Within PET-OMat-S (machine-learned potential), the neutral V_Zn defect (4-fold site) in tetragonal Zn2Pd2Ca in I4/mmm (30-atom simulation cell, with respect to the elemental phases) is found to have a formation energy of 1.07 eV.

Within GGA-PBEsol, the (110) facet of cubic PbPo in Fm-3m (13.9 Å thick film) is found to have a computed band gap of 0.33 eV.

The (110) facet of monoclinic ordered PbSe0.5Te0.5 in P2/m (7.7 Å thick film) was studied in HSE12, where its ionization energy equals 5.34 eV.

Within GGA-PBEsol, C substituting for P (8-fold site) in La2Cu2P3 in P-1 (1 in 12) is found to have a substitution energy of 3.27 eV.

The (100) facet of tetragonal PtZnCaGe2 in I-4m2 (4.2 Å thick film) was studied in GGA-PBEsol, where its work function equals 3.72 eV.

Within rVV10, triclinic NbSe2Cl2 in P-1 (remark: doubtful) is found to have an electron effective mass of 1.13 electron masses.

Within r²SCAN, the (010) surface of TiNi2CuAl2 in Amm2 (4.2 Å film) is found to have a density of states within about 0.2 eV of the Fermi level of 0.720 states/eV per atom.

The neutral V_Ga defect in cubic Ga4InCuO8 in F-43m (calculated in a cell of 28 atoms) was studied in HSE, where its density of states within about 0.4 eV of the Fermi level equals 0.007 states/eV per atom, its net spin moment of the cell equals 3 μB and its largest spin moment on one atom equals 0.880 μB.

Within LDA, a slab model of the (010) surface of Ni2Pt (around 11 angstroms thick, outermost nickel swapped out for iron) is found to have a work function of 5.27 eV.

Within r²SCAN+rVV10, monoclinic InAlScYN4 in P2/m (remark: doubtful) is found to have an electron effective mass of 0.50 electron masses.

tetragonal Sn2Mn in I4/mcm was studied in LDA, where its density of states within about 0.4 eV of the Fermi level equals 0.683 states/eV per atom, its spin polarisation near the Fermi level equals -23.06 % and its largest spin moment on one atom equals 2.031 μB. As measured, it has an ordered moment of 2.33 μB (for Mn).

Within N12-SX, the Ti_Sc defect in a sheet of ScI3 (substitution level 1/8) is found to have an electron affinity of 3.90 eV.